First-principles data

Crystal; Symmetry; Case; Functional; Remark; ¹³⁹La Fermi contact hyperfine coupling [MHz]; b(¹³⁹La) (A∥ = a_iso + 2b) [MHz]
α-aluminum(III) oxide; -; substitutional La on the Al site adjacent to an O interstitial, charge +2, spin 1, about C1 symmetry, nucleus: La with 11 O at 2.11 to 3.06 Å, part of the defect, 4.18 Å from the atom with the most spin; HSE06; the isotropic part lacks core polarization; 10.6; 17.3
hexagonal lanthanum sesquioxide; -; substitutional N on the O site adjacent to substitutional N on the O site, charge -1, spin 1/2, on the O site with 6 La at a mean 2.73 Å and the O site with 4 La at a mean 2.39 Å, about Cs symmetry, nucleus: La with 6 O at 2.37 to 2.86 Å and 1 N at 2.39 Å, 5.08 Å from the atom with the most spin; PBEsol on HSE06 geometries; "this charge is never the stable one; the isotropic part lacks core polarization"; 46.8; 5.14
hafnium zirconate; No. 7; substitutional La on the Hf site adjacent to substitutional Y on the Zr site, polar orthorhombic phase, Hf and Zr in alternate (001) planes, charge -1, spin 1/2, about C1 symmetry, nucleus: La with 8 O at 2.22 to 3.07 Å, part of the defect, 4.71 Å from the atom with the most spin; DD-PBE0 on HSE06 geometries; "this charge is never the stable one; the defect's images may have set the spin's place; the isotropic part lacks core polarization"; 28.5; 18.9
monoclinic hafnium(IV) oxide; -; substitutional F on the O site adjacent to substitutional La on the Hf site, charge -1, spin 1/2, on the O site with 3 Hf at a mean 2.08 Å, about C1 symmetry, nucleus: La with 6 O at 2.22 to 2.43 Å and 1 F at 2.34 Å, part of the defect, 4.23 Å from the atom with the most spin; PBEsol on HSE06 geometries; "hardly checked against measurements for such a metal; this charge is never the stable one; the isotropic part lacks core polarization"; -0.48; 0.30
ZrSiO4; I41/amd; La on Zr's site next to a vacancy of O, charge -2, spin 1/2, about Cs symmetry, nucleus: La with 7 O at 2.33 to 2.60 Å, part of the defect, 3.49 Å from the atom with the most spin; PBEsol on HSE06 geometries; "hardly checked against measurements for such a metal; the isotropic part lacks core polarization"; -11.6; -8.24
hafnium(IV) silicate; No. 141; substitutional La on the Hf site adjacent to a H interstitial, charge +1, spin 1/2, about C1 symmetry, nucleus: La with 8 O at 2.24 to 2.50 Å and 1 H at 2.64 Å, part of the defect, 4.79 Å from the atom with the most spin; HSE06; "the defect's images may have set the spin's place; the isotropic part lacks core polarization"; 14.7; 7.49